DFT results

Zn/Ta co-doped zinc-blende AlN (16.7% Zn and 8.33% Ta, as fractions of cation sites), 0 GPa, Al₃₆Zn₈Ta₄N₄₈ quasirandom supercell, single configuration
functional: r2SCAN+rVV10
volume per cation site: 21.91 Å3

interstitial Zn atom in organosilicate glass (SiCOH) with CH3:Si = 1:1, εF = Eg/2, referenced to the VBM
functional: HSE06 on r2SCAN geometries
remark: not checked against measurements; the glass is a bond-switching model; no lower charge was tried
preferred charge state: 0.00 e